{"compound": "BaRu2Ga5", "space_group": "Immm", "system": "-0.5% (001) biaxial strain", "method": "GGA-PBEsol", "density of states within about 0.2 eV of the Fermi level [states/eV per atom]": 0.589, "energy relative to the unstrained cell [meV/atom]": 0.397, "mean in-plane stress, positive in tension [GPa]": -0.670}
{"compound": "NaFeSb2O6", "space_group": "R3", "method": "PET-OMat-S (machine-learned potential)", "remark": "not the ground state", "bulk modulus [GPa]": 43}
{"compound": "AuCdGa2", "space_group": "Cmcm", "method": "GGA-PBEsol", "formation energy [eV per atom]": -0.14}
{"compound": "Cd7In3O2", "space_group": "Cmmm", "method": "mBEEF", "remark": "doubtful: it includes the strain energy of another functional's geometry", "formation energy [eV per atom]": -0.21}
{"compound": "Sr2HfSnO6", "space_group": "C2/m", "system": "at 10 GPa", "method": "GGA-PBEsol", "theoretical band gap [eV]": 4.66}
{"compound": "VMnGa", "space_group": "I4mm", "method": "MACE-MPA-0 (machine-learned potential)", "volume [Å³ per atom]": 13.0}
{"compound": "Pd3InSn2", "space_group": "P-6m2", "system": "at 3 GPa", "method": "SOGGA11", "volume [Å³ per atom]": 20.4}
{"compound": "B3AlP3As", "space_group": "Pmm2", "method": "PET-OMat-S (machine-learned potential)", "volume [Å³ per atom]": 14.2}
{"compound": "ordered TiCoPdGa0.5Al0.5", "space_group": "P-4m2", "method": "PET-OMat-S (machine-learned potential)", "lowest optical phonon at the zone centre (negative if imaginary) [cm⁻¹]": 85.20}
{"compound": "Cu2O", "space_group": "Fm-3m", "method": "AM05", "remark": "doubtful: the cell is unstable against strain in DFT", "elastic constant C11 [GPa]": 178.0, "elastic constant C12 [GPa]": 119.1, "elastic constant C44 [GPa]": -24.45}
{"compound": "YFeIn5", "space_group": "P4/mmm", "method": "r²SCAN", "remark": "not the ground state", "density [g/cm³]": 7.442, "mean distance to the nearest neighbour [Å]": 2.886, "lattice constant a [Å]": 4.599, "lattice constant c [Å]": 7.583, "mean distance from the Fe site to its 8 nearest neighbours [Å]": 2.739}
{"compound": "KGaSiS4", "space_group": "I-4", "system": "I-4 atomic arrangement with 33% mixed pairs", "method": "r²SCAN", "volume [Å³ per atom]": 25.8}
{"compound": "InBiTa2O8", "space_group": "I-4", "system": "with the lattice vectors of InBiV2O8", "method": "HSE", "theoretical smallest direct gap [eV]": 4.584, "hole mass (harmonic mean over directions) [m_e]": 2.590}
{"compound": "Mn3Pt4Ni", "space_group": "Cmmm", "method": "MACE-MPA-0 (machine-learned potential)", "bulk modulus [GPa]": 191}
{"compound": "Ca3NiN2O", "space_group": "P4/mmm", "method": "LDA", "remark": "not the ground state", "density of states within about 0.2 eV of the Fermi level [states/eV per atom]": 0.395, "spin polarisation near the Fermi level [%]": -16.48, "largest spin moment on one atom [μB]": 0.774}
{"compound": "Be2Cd3Se4Te", "space_group": "Imm2", "method": "GGA-PBEsol", "theoretical smallest direct gap [eV]": 0.579}